First-principles data

Compound, Symmetry, Method, Magnetic moment per atom [μ_B/atom]
CuN8S5Zr8, "P2/m, #10", r²SCAN, 0.00
CuSZr3, "Cmcm, #63", r²SCAN, 0.00
GaRu2Sc, "Fm-3m, #225", r²SCAN, 0.00
AsBa4K2O2Sb, "Cmcm, #63", r2SCAN+rVV10, 0.00